| crystal | symmetry | case | theory | calculated band gap [eV] |
|---|---|---|---|---|
| AgSO4 (silver(II) sulphate) | I-4, no. 82 | (100) facet, 5.9 Å film | DFT (LDA) | 0.0 |
| Ca2AgGaN (calcium silver gallium nitride) | P21/m, no. 11 | (001) facet, 14.7 Å film | DFT-r2SCAN | 0.0 |
| Ba-Au-Ga compound BaAu3Ga2 | P6/mmm, no. 191 | - | TM | 0.0 |
| La-Pt-Pd-In compound LaPtPdIn | P-6m2, no. 187 | (11-20) facet, 11.5 Å film | SCAN+rVV10 | 0.0 |
| W-Cr compound WCr8 | I4/mmm, no. 139 | (110) facet, 12.1 Å film | DFT-PBEsol | 0.0 |
| K2TiBr4I2 | C2/m, no. 12 | - | MS0 | 1.9 |
| TiMo4S8Se2 | Cm | - | DFT (LDA) | 0.0 |
| Y-Pt-Al compound Y2PtAl | P4/mmm, no. 123 | (110) facet, 10.0 Å film | DFT-HSE06 | 0.0 |
| Ga3Al2B3P8 | P222, no. 16 | - | DFT-HSE06 | 1.6 |
| Ru-Co-Al compound RuCo4Al5 | P4/mmm, no. 123 | (110) facet, 8.1 Å film | DFT-PBEsol | 0.0 |
| Pd-Cu compound PdCu8 | - | (100)-oriented slab, about 12 Å thick ({110} on the underlying cubic axes) | MS-PBEl | 0.0 |
| TlAsP2Se6 | P21, no. 4 | - | DD-r2SCANH | 2.5 |